Simulation summary

* Ir (iridium) [Fm-3m, no. 225], N atoms dispersed at random in the lattice interstices, concentration of 5.8 per 100 host sites: DFT (PBEsol) shortest distance from N to the nearest N 2.63 Å, shortest distance from N to the nearest Ir 1.88 Å, shortest distance from Ir to the nearest Ir 2.47 Å
* Al3Sc (scandium trialuminide) [Pm-3m, no. 221], N atoms dispersed at random in the lattice interstices, concentration of 5.8 per 100 host sites: DFT (PBEsol) shortest distance from N to the nearest N 2.87 Å, shortest distance from N to the nearest Sc 2.11 Å, shortest distance from N to the nearest Al 1.97 Å, shortest distance from Sc to the nearest Sc 3.80 Å, shortest distance from Sc to the nearest Al 2.76 Å, shortest distance from Al to the nearest Al 2.80 Å
* ZrN [Fm-3m], randomly placed N vacancies, 12.0 per 100 lattice sites, or 24% of the N sites: DFT (PBEsol) shortest distance from N to the nearest N 3.18 Å, shortest distance from N to the nearest Zr 2.18 Å, shortest distance from Zr to the nearest Zr 3.07 Å
* Ta (tantalum metal) [Im-3m, no. 229], N atoms dispersed at random in the lattice interstices, concentration of 3.0 per 100 host sites: DFT (PBEsol) shortest distance from N to the nearest N 3.81 Å, shortest distance from N to the nearest Ta 2.01 Å, shortest distance from Ta to the nearest Ta 2.64 Å
* Ti72Si18N10 as a non-crystalline solid, generated by melt quenching: DFT (PBEsol) (remark: a learned potential made the glass) shortest distance from N to the nearest N 2.71 Å, shortest distance from N to the nearest Si 3.02 Å, shortest distance from N to the nearest Ti 1.91 Å, shortest distance from Si to the nearest Si 2.25 Å, shortest distance from Si to the nearest Ti 2.40 Å, shortest distance from Ti to the nearest Ti 2.27 Å
* TaN (tantalum mononitride) [Fm-3m, no. 225], vacancies created by randomly removing N atoms, 5.8 defects per 100 lattice sites, i.e. 12% of the N sublattice: DFT (PBEsol) (remark: the perfect host distorts too) shortest distance from N to the nearest N 2.77 Å, shortest distance from N to the nearest Ta 2.09 Å, shortest distance from Ta to the nearest Ta 2.76 Å
* Al1 Ir1 [Pm-3m, no. 221], N atoms dispersed at random in the lattice interstices, 2.8 per 100 lattice sites, initial site selected by a machine-learning potential: DFT (PBEsol) (remark: the interstitials may not be on their most stable site; many interstitials left their starting site) shortest distance from N to the nearest N 2.49 Å, shortest distance from N to the nearest Al 1.83 Å, shortest distance from N to the nearest Ir 1.97 Å, shortest distance from Al to the nearest Al 2.78 Å, shortest distance from Al to the nearest Ir 2.38 Å, shortest distance from Ir to the nearest Ir 2.71 Å
* RuAl (ruthenium monoaluminide) [Pm-3m, no. 221], N atoms dispersed at random in the lattice interstices, concentration of 2.8 per 100 host sites: DFT (PBEsol) shortest distance from N to the nearest N 3.00 Å, shortest distance from N to the nearest Al 1.81 Å, shortest distance from N to the nearest Ru 2.05 Å, shortest distance from Al to the nearest Al 2.48 Å, shortest distance from Al to the nearest Ru 2.42 Å, shortest distance from Ru to the nearest Ru 2.90 Å